First-principles data

Fr2NbSeI5 in I4mm by PET-MAD-S 1.6 (machine-learned potential) → enthalpy of formation -1.30 eV atom⁻¹
Na<sub>2</sub>CsSbSe<sub>4</sub> in I-42m by r2SCAN+SOC → enthalpy of formation -0.95 eV atom⁻¹
NbRuRhGa in F-43m by TPSS → enthalpy of formation -0.50 eV atom⁻¹
GaAlSe<sub>2</sub> in Cm by PET-OMat-S+D3(BJ) (machine-learned potential) → enthalpy of formation -0.60 eV atom⁻¹
SnZnAg<sub>2</sub> in I-4m2 by optB88-vdW → enthalpy of formation 0.11 eV atom⁻¹
In<sub>4</sub>TlI<sub>5</sub> in Immm by GAM → enthalpy of formation -0.68 eV atom⁻¹
Pt<sub>3</sub>Nb<sub>2</sub> in Immm by LDA → enthalpy of formation -0.71 eV atom⁻¹
IrScLiAs in F-43m by RPA@r2SCAN → enthalpy of formation -0.77 eV atom⁻¹
MoTi<sub>3</sub>Zr<sub>2</sub>C<sub>6</sub> in P4/mmm by optB86b-vdW (remark: doubtful: it includes the strain energy of another functional's geometry) → enthalpy of formation -0.74 eV atom⁻¹
InHgPdBa in R3m by PET-MAD-S 1.6 (machine-learned potential) → enthalpy of formation -0.52 eV atom⁻¹
AlAuScLi in F-43m by GGA-PBEsol → enthalpy of formation -0.68 eV atom⁻¹
Zn<sub>3</sub>CdS<sub>3</sub>Se in R3m by GGA-PBEsol → enthalpy of formation -0.72 eV atom⁻¹
Ca2LaO3 in P-3m1 by GGA-PBEsol → enthalpy of formation -2.96 eV atom⁻¹
Cu<sub>2</sub>PtLa in R3m by HSE → enthalpy of formation -0.57 eV atom⁻¹
Ge<sub>2</sub>Si<sub>5</sub>C in Amm2 by SCAN+rVV10 → enthalpy of formation 0.28 eV atom⁻¹
AuScBa<sub>2</sub>O<sub>6</sub> in Fm-3m by LDA (remark: doubtful: it includes the strain energy of another functional's geometry) → enthalpy of formation -2.52 eV atom⁻¹